Computed values

| Compound | Space group | Case | Functional | Remark | Result |
|---|---|---|---|---|---|
| LiMnO$_4$ (lithium permanganate) | Cmcm, orthorhombic | - | HSE06 | - | calculated minimum direct band gap 2.857 eV; median energy of optical transitions 6.070 eV |
| Fe$_3$TlGe$_2$ | P6/mmm, hexagonal | - | r2SCAN | not the ground state | magnetic moment per atom 1.1 μB per atom |
| Ba$_2$PdHg$_3$Ga$_4$ | P-4m2, tetragonal | - | r2SCAN | - | calculated energy gap 0.0 eV |
| Zr2SnSSe5 | Cm | - | r2SCAN+D3(BJ) | - | calculated minimum direct band gap 0.587 eV |
| C$_{30}$H$_{36}$Br$_2$N$_2$O$_4$ | P-1, triclinic | at a pressure of 1 GPa | r2SCAN+D4 | doubtful: the cell isn't fully relaxed | effective mass of electrons 3.13 mₑ |
| CoNi$_2$CuSn$_4$ | P3m1, trigonal | +2.25% shear deformation between [0001] and [11-20] | r2SCAN | - | calculated energy gap 0.0 eV |
| Y$_4$PdO$_7$ | C2/m, monoclinic | - | GW (G0W0@r2SCAN) | - | calculated energy gap 2.5 eV |
| Ni2AgAl4 | R-3m | - | PBEsol | without LO-TO splitting | highest optical phonon frequency at Γ 328 cm^-1 |
| MoRuIrO6 | P3m1 | -2.4% biaxial strain in the (0001) plane | PBEsol | - | length of lattice vector a 3.380 Å; lattice parameter c 8.531 Å; crystal density 9.546 g/cc; average distance from each atom to its closest neighbor 2.080 Å; d$_{min}$(Mo–first shell) 2.079 Å; distance from molybdenum to the furthest atom in its first coordination sphere 2.183 Å |
| MoIrAu | P2$_1$/m, monoclinic | - | MACE-MPA-0 (machine-learned potential) | - | ΔE$_f$ 0.1 eV/atom |
| Ba$_3$LaZn$_4$ | P4/mmm, tetragonal | - | r2SCAN | - | crystal density 5.311 g/cc; average distance from each atom to its closest neighbor 3.381 Å; length of lattice vector a 3.987 Å; lattice parameter c 15.98 Å; average distance from the Zn site to the atoms in its nearest-neighbour shell 3.393 Å |
| BiGaCl$_6$ | R-3, rhombohedral | - | PBEsol | - | volume per atom 25 Å³ per atom |